[r2SCAN+rVV10 with HSE06 band edges] TaON (100)/Zr₃GeO₈ (001) interface: valence band step from Zr₃GeO₈ to TaON = 1.22 eV, conduction band step from Zr₃GeO₈ to TaON = -1.41 eV
[r2SCAN+rVV10 with HSE06 band edges] SiO₂ (100) [I-42d]/Ba₃SiO₅ (112) interface: valence band step from Ba₃SiO₅ to SiO₂ = -5.28 eV, conduction band step from Ba₃SiO₅ to SiO₂ = -2.39 eV